Calculated properties

Compound, Space group, Case, experimental value, Functional, Remark, Result
ordered Mg0.5Zn0.5Cu2, F-43m, -, -, DFT-PBEsol, -, Poisson's ratio (Voigt–Reuss–Hill average) 0.335; longitudinal acoustic velocity (polycrystalline average) 4.941 km s⁻¹; shear sound speed (polycrystalline) 2.462 km s⁻¹; Debye temperature from elastic wave velocities 347.8 K
Li2ZrSe3, C2/m, -, -, PET-OMAD-S (machine-learned potential), -, ΔEf -1.34 eV atom⁻¹
KY2BiO6, R3, pressurized to 8 GPa, -, DFT-r2SCAN, -, computed minimum direct band gap 2.379 eV
KIrS2, P-3m1, -, -, MS1, -, conduction-band effective mass 0.46 m_e
CrS, P63/mmc, -, -, r²SCAN+rVV10, not the ground state, net spin moment 1.98 μ_B/atom
HfIrCuIn, F-43m, -, -, rSCAN, -, ΔEf -0.49 eV atom⁻¹
ZnAsP, I212121, -, -, DFT-r2SCAN, -, frequency of the lowest Γ-point optical mode (negative values denote imaginary frequencies) 84.86 cm^-1
WPt2Ni, I4/mmm, -, -, SOGGA11, -, computed bandgap energy 0.00 eV
CdCu2SiSe4, I-42m, -, -, DFT (LDA), -, V/N 21.3 Å3/atom
CdZn4S3Te2, Imm2, -, -, vdW-DF-C09, -, V/N 24.2 Å3/atom
ZnGeP2, P-4m2, -, "ZnGeP2 (phase not stated): smallest direct gap 2.46 eV (120 K, thermoreflectance)", DFT-HSE06, -, computed minimum direct band gap 1.182 eV
C15 LaCo2, Fd-3m, -, -, DFT-HSE06, -, frequency of the lowest Γ-point optical mode (negative values denote imaginary frequencies) 89.42 cm^-1
Rb2TeO4, I4/mmm, -, -, DFT-r2SCAN, doubtful: two programs disagree under PBEsol, phonon thermal conductivity along the c-axis at room temperature 1.756 W/(m K)
ordered Ba0.5Sr0.5Te, P4/mmm, uniaxial [001] strain of -2%, -, PBEsol on HSE06 bands with spin–orbit coupling, -, "electron mobility averaged over all directions at room temperature 55.03 cm2/V·s; electron mobility along the stress direction at room temperature 51.75 cm2/V·s; average electron mobility perpendicular to the stress at room temperature 56.67 cm2/V·s; 300 K hole mobility μp, avg. over crystal directions 40.90 cm2/V·s; μp (∥ stress, 300 K) 53.55 cm2/V·s; average μh normal to the stress axis at room temperature 34.57 cm2/V·s"
CdIn2S4, I4/m, -, "CdIn2S4 (spinel, Fd-3m): band gap 2.3 eV", DFT-HSE06, -, computed bandgap energy 2.43 eV
ordered In2STe1.5Se0.5, P1, biaxially strained by +2% in the (010) plane, -, DFT-PBEsol, without LO-TO splitting, top zone-centre optical mode 323 cm^-1
ScAsSe3, P21/m, -, -, DFT-HSE06, -, D_calc 4.770 g/cm^3; ⟨dNN⟩ 2.633 Å; cell parameter a 6.812 Å; length of lattice vector b 3.815 Å; c-axis length 9.822 Å; β (conventional cell) 103.3 °
ordered Mg0.6Hg0.4Se, R3m, constrained to the Cd3Hg2Se5 lattice, -, DFT-HSE06, -, computed bandgap energy 1.18 eV
CoGe, Pnma, biaxially strained by -2% in the (010) plane, -, r²SCAN+rVV10+SOC, -, density of states N(E) averaged over approximately EF ± 0.2 eV 0.773 states/eV per atom; ΔE vs. the undeformed cell 5.831 meV/atom; average in-plane stress (tensile positive) -2.989 GPa
LiBSnO4, I-4, -, -, MACE-MPA-0+D3(BJ) (machine-learned potential), without LO-TO splitting, top zone-centre optical mode 825 cm^-1
LaYPtPd, Amm2, -, -, r²SCAN+SOC, -, density of states N(E) averaged over approximately EF ± 0.2 eV 0.658 states/eV per atom; average vF 4.533 10⁵ m/s
HfMoGe4, C2/m, -, -, DFT-r2SCAN, -, density of states N(E) averaged over approximately EF ± 0.2 eV 0.290 states/eV per atom
GeH3Cl, Cmc21, pressurized to 3 GPa, -, HISS, -, computed bandgap energy 6.56 eV
PtPd3, P-6m2, -, -, SCAN, -, ΔEf 0.00 eV atom⁻¹